DFT results

| Compound | Symmetry | Method | E − E(P43212) [meV/atom] |
|---|---|---|---|
| alpha-cristobalite SiO2 | P41212 | MACE-MPA-0 (machine-learned potential) | 0.00 |
| 4H-Ge | - | Tersoff (force field) | -484.7 |